Ta₂NbRu₃GeSi₂ (Amm2) by N12 (remark: doubtful: the cell and its end members may not have kept one structure) => energy of mixing from Ta3Ru3GeSi2 and Nb3Ru3GeSi2 in the P-62m structure -1.506 meV/atom